First-principles data

PBEsol predicts that Li4Fe4As3Bi [P4mm] (spins alternating (100) planes) has a D_calc of 6.207 g/cm^3 and an average nearest-neighbor distance of 2.500 angstrom. PET-OMat-S (machine-learned potential) predicts that Ga3AlN4 [P3m1] has a ΔHf of -0.75 eV/atom. SevenNet-0 (machine-learned potential) predicts that orthorhombic HfO6Pb2Ti [Pmm2] (remark: without LO-TO splitting) has a highest-frequency Γ mode without LO–TO splitting of 686 1/cm. PBE gives tetragonal AsCuHg [P4/nmm] (at 3 gigapascals) an average volume per atom of 18.3 Å³ per atom. LDA predicts that trigonal AlGa2N3 [P3m1] (uniaxial [11-20] strain of -1.5%) has an ε(0) of 9.2. PBE predicts that SiSn [R3m] has a lattice parameter along the a axis of 4.257 angstrom, a cell length c of 74.37 angstrom, a D_calc of 4.385 g/cm^3, an average nearest-neighbor distance of 2.562 angstrom and a minimum pair distance r_min around Sn sites of 2.604 angstrom. PBE gives hexagonal COTi2 [P-6m2] a density of electronic states g(E) within roughly 0.2 eV on either side of the Fermi level of 0.434 states/eV per atom and an avg. Fermi velocity vF of 2.643 10⁵ m/s. MACE-MPA-0 (machine-learned potential) gives tetragonal HfO6Ti2 [I4/mmm] an average volume per atom of 9.9 Å³ per atom.